First-principles data

HISS run on H_i defect in amorphous Ga-Zn oxide, cation ratio Ga:Zn = 1:2, model 3 (156 atoms/cell) (remark: a learned potential made the glass; the activation energy is too high, to judge by measurements) finished: long-range migration enthalpy Em from the ground-state site, q = +1 = 1.69 eV
DD-PBE0 run on interstitial H in amorphous In2O3 (in cells of 150 atoms), model 5 (150 atoms/cell) (remark: a learned potential made the glass; the activation energy is too high, to judge by measurements on In-Ga-Zn oxides) finished: long-range migration enthalpy Em from the ground-state site, q = +1 = 1.27 eV